DFT results

Task: estimate the vdW-DF3-opt2 result for $\mathrm{Nb_{V}}$ in Mo$_{5}$VTi$_{2}$ (space group I4/mmm, No. 139) (sublattice concentration 1/4).
Answer: DOS within ~0.4 eV of E$_{F}$ 1.024 states/eV per atom

Q: What does SCAN+rVV10 give for F substituting for O (next to 3 Cr and 1 Fe) in MgFeCr3AlO8 (space group R3m) (1 in 16) (remark: not the ground state)?
A: The DOS within ~0.4 eV of E$_{F}$ is 0.241 states/eV per atom, the electron spin polarization in an energy window around E$_{F}$ is -72.06 %, the total spin moment per cell is 25.01 μ_B and the maximum local spin moment is 3.467 μ_B.